Calculated properties

[TPSS] GeNbNi (F-43m): electronic DOS in a window of about ±0.2 eV centered on the Fermi energy = 0.924 states/eV per atom, mean Fermi velocity ⟨v_F⟩ = 3.056 10⁵ m/s
[WC] AgAsCl6Cs (C2) (remark: doubtful: the average over energy may be far from the value at the Fermi level itself, and can even change the other way): electronic DOS in a window of about ±0.2 eV centered on the Fermi energy = 0.578 states/eV per atom
[SCAN] MoS2Te2Ti (P-6m2): electronic DOS in a window of about ±0.2 eV centered on the Fermi energy = 0.698 states/eV per atom, electron spin polarization in an energy window around E_F = 31.44 %, largest single-site spin moment (m_max) = 0.148 μB
[HSE06 hybrid DFT] Ir3MgV2 (P4/mmm): electronic DOS in a window of about ±0.2 eV centered on the Fermi energy = 0.650 states/eV per atom
[r2SCAN-L] C5Mo2Si2Ti (P3m1): electronic DOS in a window of about ±0.2 eV centered on the Fermi energy = 0.373 states/eV per atom
[OFR2] ZrTi2C (Cmmm): electronic DOS in a window of about ±0.2 eV centered on the Fermi energy = 0.837 states/eV per atom, mean Fermi velocity ⟨v_F⟩ = 2.834 10⁵ m/s
[DFT-LDA] Mo2ZrN (Cmmm): electronic DOS in a window of about ±0.2 eV centered on the Fermi energy = 0.864 states/eV per atom, mean Fermi velocity ⟨v_F⟩ = 3.271 10⁵ m/s
[r2SCAN meta-GGA] L12 AlCu3: electronic DOS in a window of about ±0.2 eV centered on the Fermi energy = 0.283 states/eV per atom, mean Fermi velocity ⟨v_F⟩ = 11.08 10⁵ m/s, Voigt–Reuss–Hill shear modulus = 50.22 GPa, Young's modulus (Voigt–Reuss–Hill average) = 135.4 GPa, total energy with respect to the Fm-3m structure = -6.45 meV atom⁻¹, ν_H = 0.348; vs measured: AlCu3 (bcc, Im-3m): Young's modulus = 81.4 GPa (polycrystal, 873 K)
[r2SCAN+D3(BJ)-ATM] AsSc2Te (P6_3/mmc), -3% biaxial strain in (0001), no Poisson relaxation: electronic DOS in a window of about ±0.2 eV centered on the Fermi energy = 0.481 states/eV per atom, E_strained − E_unstrained = 25.16 meV atom⁻¹, average in-plane stress (σ_xx + σ_yy)/2 (tensile > 0) = -6.391 GPa
[r2SCAN meta-GGA] IrLaSb2 (P4/nmm): electronic DOS in a window of about ±0.2 eV centered on the Fermi energy = 0.549 states/eV per atom
[SOGGA] GaInTiY (F-43m), lattice parameters set to YScInGa values: electronic DOS in a window of about ±0.2 eV centered on the Fermi energy = 1.152 states/eV per atom, mean Fermi velocity ⟨v_F⟩ = 2.462 10⁵ m/s, electron spin polarization in an energy window around E_F = 50.09 %, largest single-site spin moment (m_max) = 0.804 μB
[r2SCAN-L] Ti2Sn (P63/mmc), +3% biaxial strain in the (0001) plane, other dimensions held: electronic DOS in a window of about ±0.2 eV centered on the Fermi energy = 0.658 states/eV per atom, E_strained − E_unstrained = 28.88 meV atom⁻¹, average in-plane stress (σ_xx + σ_yy)/2 (tensile > 0) = 8.066 GPa
[SCAN] IrMo3 (Pm-3n), at p = 7.5 GPa: electronic DOS in a window of about ±0.2 eV centered on the Fermi energy = 0.942 states/eV per atom
[GGA-PBEsol] ScSi2Ti2 (P4/mbm): electronic DOS in a window of about ±0.2 eV centered on the Fermi energy = 1.036 states/eV per atom, Voigt–Reuss–Hill shear modulus = 93.28 GPa, Young's modulus (Voigt–Reuss–Hill average) = 225.8 GPa, c11 = 282.3 GPa, c12 = 53.18 GPa, c13 = 84.71 GPa
[OFR2] InMgPt2 (P4/mmm): electronic DOS in a window of about ±0.2 eV centered on the Fermi energy = 0.260 states/eV per atom
[AM05] HfNbOSc2 (P4/mmm): electronic DOS in a window of about ±0.2 eV centered on the Fermi energy = 0.764 states/eV per atom
[r2SCAN meta-GGA] AgSc4Zr (P4/mmm): electronic DOS in a window of about ±0.2 eV centered on the Fermi energy = 1.391 states/eV per atom, polarization-averaged intraband plasma energy = 2.907 eV, ab-plane unscreened plasma frequency = 3.272 eV, c-axis unscreened plasma energy = 1.986 eV, directionally averaged resistivity–mean free path product = 15.83 10⁻¹⁶ Ω m², basal-plane ρλ = 13.17 10⁻¹⁶ Ω m²
[HSE06 hybrid DFT] CuTiZr2 (P4/mmm), +1% (100) biaxial strain: electronic DOS in a window of about ±0.2 eV centered on the Fermi energy = 0.544 states/eV per atom, mean Fermi velocity ⟨v_F⟩ = 3.368 10⁵ m/s, E_strained − E_unstrained = 1.985 meV atom⁻¹, average in-plane stress (σ_xx + σ_yy)/2 (tensile > 0) = 1.750 GPa
[r2SCAN+D4] Ga2Mg6N (Fm-3m): electronic DOS in a window of about ±0.2 eV centered on the Fermi energy = 0.407 states/eV per atom
[HSE06 hybrid DFT] CuNiRu (P4mm) (remark: doubtful: it relaxed to a cell whose proportions differ from the given one's by over 8%): electronic DOS in a window of about ±0.2 eV centered on the Fermi energy = 0.365 states/eV per atom, electron spin polarization in an energy window around E_F = -27.40 %, largest single-site spin moment (m_max) = 1.894 μB
[DFT-LDA] Pb2GeSn (P3m1): electronic DOS in a window of about ±0.2 eV centered on the Fermi energy = 0.135 states/eV per atom
[GGA-PBEsol] CaCo2Si2 (I4/mmm), +1.2% (001) biaxial strain: electronic DOS in a window of about ±0.2 eV centered on the Fermi energy = 0.466 states/eV per atom, E_strained − E_unstrained = 3.560 meV atom⁻¹, average in-plane stress (σ_xx + σ_yy)/2 (tensile > 0) = 3.152 GPa
[GGA-PBEsol] IrVZr (Imma): electronic DOS in a window of about ±0.2 eV centered on the Fermi energy = 0.759 states/eV per atom, Voigt–Reuss–Hill shear modulus = 83.34 GPa, Young's modulus (Voigt–Reuss–Hill average) = 222.1 GPa, polarization-averaged intraband plasma energy = 3.970 eV, directionally averaged resistivity–mean free path product = 12.14 10⁻¹⁶ Ω m², ν_H = 0.333
[AM05] C2HfNZr2 (P-3m1): electronic DOS in a window of about ±0.2 eV centered on the Fermi energy = 0.177 states/eV per atom
[GGA-PBEsol] GaAl3N3As (Cm): electronic DOS in a window of about ±0.2 eV centered on the Fermi energy = 0.095 states/eV per atom
[PBEsol+SOC] HfSTe (C2/m): electronic DOS in a window of about ±0.2 eV centered on the Fermi energy = 0.152 states/eV per atom
[r2SCAN+rVV10] AlPd2Y (P4/mmm), lattice parameters set to MgYPd2 values: electronic DOS in a window of about ±0.2 eV centered on the Fermi energy = 0.455 states/eV per atom, mean Fermi velocity ⟨v_F⟩ = 6.793 10⁵ m/s
[vdW-DF-cx] IrO2Pd (R-3m): electronic DOS in a window of about ±0.2 eV centered on the Fermi energy = 0.309 states/eV per atom, mean Fermi velocity ⟨v_F⟩ = 3.008 10⁵ m/s
[r2SCAN+rVV10] HfPd2 (Fddd): electronic DOS in a window of about ±0.2 eV centered on the Fermi energy = 0.259 states/eV per atom
[vdW-DF-C09] C3NbVW (I4mm), +0.5% uniaxial strain parallel to [100]: electronic DOS in a window of about ±0.2 eV centered on the Fermi energy = 0.472 states/eV per atom
[r2SCAN+rVV10] MgPd2Sc3 (P4/mmm): electronic DOS in a window of about ±0.2 eV centered on the Fermi energy = 0.635 states/eV per atom
[DFT-LDA] MgSnS2 (R-3m), at 2 GPa: electronic DOS in a window of about ±0.2 eV centered on the Fermi energy = 0.041 states/eV per atom